DFT results

With PBEsol, we obtain for Zn$_{4}$Li$_{4}$PN$_{3}$ in P$\bar{4}$3m, no. 215 a Hill shear modulus of 58.76 GPa, a Hill Young's modulus E$_{H}$ of 148.1 GPa, a highest Gamma-point phonon wavenumber of the calculated cell of 563.5 cm⁻¹, an alloy formation enthalpy from the F$\bar{4}$3m parent compounds LiZnP and LiZnN of 99.81 meV per atom, a Poisson's ratio from the Hill-averaged bulk and shear moduli of 0.260 and a longitudinal wave speed c$_{L}$ in a polycrystal of 6.294 km/s.
Calculations on antifluorite Na2S in Fm-3m (-1% biaxial strain in the (001) plane) with PBEsol on HSE06 bands with spin–orbit coupling yield an electron mobility averaged over all directions at 300 K of 88.40 cm²/(V s), an electron mobility at 300 K averaged over directions in the strained plane of 88.06 cm²/(V s) and an out-of-plane electron mobility at 300 K under in-plane strain of 89.08 cm²/(V s).